Pd₃CuAl₂ (P4/mmm); DFT-r2SCAN; Pd 4d partial density of states at the Fermi level per eV per Pd atom 0.25; Cu 3d partial density of states at the Fermi level per eV per Cu atom 0.10; Al 3p partial density of states at the Fermi level per eV per Al atom 0.34